Computed values

According to r²SCAN, intermetallic Mn6PdAu2 (#69) has a formation energy of -0.34 eV/atom.
According to r²SCAN+rVV10, Pb3Mn2Ru2O12 (lead manganese ruthenium oxide) (#115) has a volume of 11.8 Å³/atom.